Formula & Symmetry & System & Functional & Remark & Result \\
\hline
cadmium(II) telluride & F$\bar{4}$3m & interstitial Ag at the Te core of the Frank partial of interstitial type, partial with b = 1/3⟨111⟩ bounding a (111) stacking fault, ξ ∥ ⟨110⟩, lowest-energy core of those found, 1 defect per 18.5 Å of line length & HSE06 on r2SCAN geometries & not checked against measurements; includes the potential of a charged line, which depends on the cell & Fermi level above the bulk VBM at which the defect at the core changes between charge states +1 and 0 0.96 eV; Fermi level above the bulk VBM at which the defect at the core changes between charge states 0 and -1 1.03 eV \\
Ge & Fd-3m & interstitial Ge at the perfect screw dislocation, Burgers vector 1/2⟨110⟩, line along ⟨110⟩, core structure: glide set, reconstructed with a double period, one defect per 16.1 Å of line & r2SCAN meta-GGA & not checked against measurements & Fermi level above the bulk VBM at which the defect in the bulk changes between charge states +2 and 0 0.17 eV \\
carborundum & P6$_{3}$mc & substitutional B on the Si site at the C core of the vacancy Frank partial, 4H polytype, b = 1/4[0001], ξ along ⟨11-20⟩, faulted (0001) plane, lowest-energy core among those searched, 12.3 Å line length per defect & r2SCAN meta-GGA & not checked against measurements & Fermi level above the bulk VBM at which the defect at the core changes between charge states +1 and 0 1.12 eV; Fermi level above the bulk VBM at which the defect in the bulk changes between charge states 0 and -1 0.11 eV \\
aluminium antimonide & F$\bar{4}$3m & Cu_Al substitutional defect at a 30° Shockley partial with Al core, Burgers vector 1/6⟨112⟩, line along ⟨110⟩, glide plane (111), core structure: glide set, with its core atoms paired along the line, one defect per 17.5 Å of line & r2SCAN meta-GGA & not checked against measurements & Fermi level above the bulk VBM at which the defect at the core changes between charge states 0 and -2 0.95 eV; Fermi level above the bulk VBM at which the defect in the bulk changes between charge states +1 and 0 0.01 eV; Fermi level above the bulk VBM at which the defect in the bulk changes between charge states 0 and -1 0.18 eV; Fermi level above the bulk VBM at which the defect in the bulk changes between charge states -1 and -2 0.51 eV \\
aluminium nitride & P6$_{3}$mc & interstitial H at the ⟨a+c⟩ mixed TD, 1/3⟨11-23⟩ dislocation on (1$\bar{1}$00), line parallel to [0001], energetically preferred core among those found, defect–defect distance along the line 10.0 Å & r2SCAN meta-GGA & not checked against measurements & Fermi level above the bulk VBM at which the defect at the core changes between charge states +1 and -1 2.67 eV; Fermi level above the bulk VBM at which the defect at the core changes between charge states -1 and -2 3.50 eV; Fermi level above the bulk VBM at which the defect in the bulk changes between charge states +1 and -1 2.61 eV \\
C & Fd-3m & O on C's site at the Frank partial of interstitial type, Burgers vector 1/3⟨111⟩, line along ⟨110⟩, fault plane (111), core structure: 5/7 ring, with every atom fourfold, one defect per 10.1 Å of line & r2SCAN meta-GGA & not checked against measurements & Fermi level above the bulk VBM at which the defect at the core changes between charge states +1 and 0 1.07 eV; Fermi level above the bulk VBM at which the defect at the core changes between charge states 0 and -1 2.67 eV; Fermi level above the bulk VBM at which the defect in the bulk changes between charge states +1 and 0 1.48 eV; Fermi level above the bulk VBM at which the defect in the bulk changes between charge states 0 and -1 3.55 eV \\
GaN & P63mc & Ni on Ga's site at the perfect basal screw dislocation, Burgers vector 1/3⟨11-20⟩, line along ⟨11-20⟩, core structure: shuffle set, in the middle of a six-membered ring, one defect per 12.7 Å of line & r2SCAN meta-GGA & not checked against measurements & Fermi level above the bulk VBM at which the defect at the core changes between charge states +2 and 0 0.30 eV; Fermi level above the bulk VBM at which the defect at the core changes between charge states 0 and -1 1.02 eV; Fermi level above the bulk VBM at which the defect in the bulk changes between charge states 0 and -1 1.52 eV \\
elemental silicon & Fd$\bar{3}$m & 30° Shockley partial dislocation with an Ar interstitial, Burgers vector 1/6⟨112⟩, line along ⟨110⟩, glide plane (111), core structure: glide set, with its core atoms paired along the line, one defect per 15.4 Å of line & r2SCAN meta-GGA & not checked against measurements & Fermi level above the bulk VBM at which the defect in the bulk changes between charge states +1 and 0 0.21 eV; Fermi level above the bulk VBM at which the defect in the bulk changes between charge states 0 and -1 0.75 eV \\
gallium monoarsenide & F$\bar{4}$3m & O interstitial at the Ga-core 90° Shockley partial dislocation, Burgers vector 1/6⟨112⟩, line along ⟨110⟩, glide plane (111), core structure: glide set, with the double-period reconstruction, one defect per 16.0 Å of line & r2SCAN meta-GGA & not checked against measurements; includes the potential of a charged line, which depends on the cell & Fermi level above the bulk VBM at which the defect at the core changes between charge states +2 and 0 0.52 eV \\
BAs & F-43m & P on B's site at the As core of the 30° Shockley partial, Burgers vector 1/6⟨112⟩, line along ⟨110⟩, glide plane (111), core structure: glide set, with its core atoms paired along the line, one defect per 13.5 Å of line & r2SCAN meta-GGA & not checked against measurements & Fermi level above the bulk VBM at which the defect at the core changes between charge states +1 and 0 0.25 eV; Fermi level above the bulk VBM at which the defect in the bulk changes between charge states +2 and +1 0.65 eV; Fermi level above the bulk VBM at which the defect in the bulk changes between charge states +1 and 0 1.06 eV \\